Calculated properties

ScHfV2Si2 (scandium hafnium vanadium silicide) in I4mm, No. 107 / r2SCAN meta-GGA / ρ 6.49 g/cm³ / signed distance to the hull of all other phases (positive above) 52 meV atom⁻¹ / cohesive energy (E_coh) 5.53 eV atom⁻¹ / Fermi-level density of states 0.70 per eV per atom
K3Cu3Nb2Se8 (potassium copper niobium selenide) in C2/c, No. 15 / r2SCAN+rVV10 / ρ 4.36 g/cm³ / signed distance to the hull of all other phases (positive above) -2 meV atom⁻¹ / cohesive energy (E_coh) 4.11 eV atom⁻¹
Ba2AgGe (barium silver germanide) in Amm2, No. 38 / r2SCAN meta-GGA / ρ 5.42 g/cm³ / signed distance to the hull of all other phases (positive above) 90 meV atom⁻¹ / cohesive energy (E_coh) 3.14 eV atom⁻¹ / Fermi-level density of states 0.66 per eV per atom
Hf2Ge3Sb in P4mm, No. 99 / r2SCAN meta-GGA / ρ 9.82 g/cm³ / signed distance to the hull of all other phases (positive above) 103 meV atom⁻¹ / cohesive energy (E_coh) 4.89 eV atom⁻¹ / Fermi-level density of states 0.40 per eV per atom
2H-CdI2 in P-3m1, No. 164 / r2SCAN+rVV10 / ρ 5.65 g/cm³ / signed distance to the hull of all other phases (positive above) -80 meV atom⁻¹ / cohesive energy (E_coh) 2.12 eV atom⁻¹ [measured: density = 5.67 g/cm³ (α (C6)), cohesive energy = 126 kcal/mol (CdI2 type)]
Y2Ge3Cl12 in P-3 / r2SCAN+D4 / ρ 2.89 g/cm³ / signed distance to the hull of all other phases (positive above) 83 meV atom⁻¹
BaCa3Sb2 in P4/nmm / GGA-PBE / ρ 3.96 g/cm³ / signed distance to the hull of all other phases (positive above) 7 meV atom⁻¹ / cohesive energy (E_coh) 3.09 eV atom⁻¹ / Fermi-level density of states 0.14 per eV per atom
CsPt in Cmcm / GGA-PBE / ρ 7.17 g/cm³ / cohesive energy (E_coh) 3.19 eV atom⁻¹ / Fermi-level density of states 0.65 per eV per atom
Cr2AsP in Pmma, No. 51 / r2SCAN meta-GGA / ρ 5.59 g/cm³ / signed distance to the hull of all other phases (positive above) 29 meV atom⁻¹ / cohesive energy (E_coh) 3.77 eV atom⁻¹ / Fermi-level density of states 0.34 per eV per atom
PbLaCuS3 (lead lanthanum copper sulfide) in Pnma, No. 62 / r2SCAN+rVV10 / ρ 6.39 g/cm³ / signed distance to the hull of all other phases (positive above) 7 meV atom⁻¹ / cohesive energy (E_coh) 4.79 eV atom⁻¹ [measured: PbLaCuS3 (orthorhombic): density = 6.341 g/cm³ (single crystal, calculated from X-ray cell)]
intermetallic Ba2IrGa in Pmmn, No. 59 / r2SCAN meta-GGA / ρ 6.95 g/cm³ / cohesive energy (E_coh) 3.94 eV atom⁻¹ / Fermi-level density of states 0.569 per eV per atom
half-Heusler NaZnAs / r2SCAN+rVV10 / ρ 4.50 g/cm³ / signed distance to the hull of all other phases (positive above) 149 meV atom⁻¹ / cohesive energy (E_coh) 2.34 eV atom⁻¹
intermetallic AcPdGa3 in Cmcm, No. 63 / r2SCAN meta-GGA / ρ 8.66 g/cm³ / signed distance to the hull of all other phases (positive above) -41 meV atom⁻¹ / cohesive energy (E_coh) 4.00 eV atom⁻¹ / Fermi-level density of states 0.39 per eV per atom
SrNiSi3 (strontium nickel silicide) in I4mm, No. 107 / r2SCAN meta-GGA / ρ 4.50 g/cm³ / cohesive energy (E_coh) 4.54 eV atom⁻¹ / Fermi-level density of states 0.31 per eV per atom
CuAlSiSe4 in I-4, No. 82 / r2SCAN+rVV10 / ρ 4.64 g/cm³ / signed distance to the hull of all other phases (positive above) 22 meV atom⁻¹ / cohesive energy (E_coh) 3.97 eV atom⁻¹ [measured: CuAlSiSe4 (tetragonal): density = 4.23 g/cm³]
AlBO3 in P21/c, No. 14 / r2SCAN meta-GGA / ρ 3.69 g/cm³ / signed distance to the hull of all other phases (positive above) 41 meV atom⁻¹ / cohesive energy (E_coh) 6.58 eV atom⁻¹
intermetallic Cs2Li7Pt14 in P-6, No. 174 / r2SCAN meta-GGA / ρ 11.04 g/cm³ / cohesive energy (E_coh) 4.50 eV atom⁻¹ / Fermi-level density of states 0.262 per eV per atom
ZnCo2O4 (zinc cobalt oxide) in Fd-3m, No. 227 / r2SCAN meta-GGA / ρ 6.27 g/cm³ / signed distance to the hull of all other phases (positive above) -73 meV atom⁻¹ / cohesive energy (E_coh) 4.68 eV atom⁻¹
ThRu2 in Fd-3m / r2SCAN meta-GGA / ρ 12.94 g/cm³ / signed distance to the hull of all other phases (positive above) 57 meV atom⁻¹ / cohesive energy (E_coh) 6.47 eV atom⁻¹ / Fermi-level density of states 1.24 per eV per atom
CsRh2As2 in I4/mmm / r2SCAN+rVV10 / ρ 6.92 g/cm³ / cohesive energy (E_coh) 4.43 eV atom⁻¹ / Fermi-level density of states 0.28 per eV per atom
Cs3C8 in R-3m / r2SCAN+rVV10 / ρ 2.50 g/cm³ / signed distance to the hull of all other phases (positive above) 22 meV atom⁻¹ / cohesive energy (E_coh) 5.87 eV atom⁻¹ / Fermi-level density of states 0.43 per eV per atom
intermetallic Ca5Bi3 in P63/mcm, No. 193 / r2SCAN meta-GGA / ρ 5.27 g/cm³ / cohesive energy (E_coh) 3.19 eV atom⁻¹ / Fermi-level density of states 0.102 per eV per atom
YTaC2 (yttrium tantalum carbide) in P4/nmm, No. 129 / r2SCAN meta-GGA / ρ 7.98 g/cm³ / cohesive energy (E_coh) 7.28 eV atom⁻¹ / Fermi-level density of states 0.049 per eV per atom
BaCaMgGe2 (barium calcium magnesium germanide) in Amm2, No. 38 / r2SCAN meta-GGA / ρ 4.21 g/cm³ / signed distance to the hull of all other phases (positive above) 40 meV atom⁻¹ / cohesive energy (E_coh) 3.37 eV atom⁻¹ / Fermi-level density of states 0.11 per eV per atom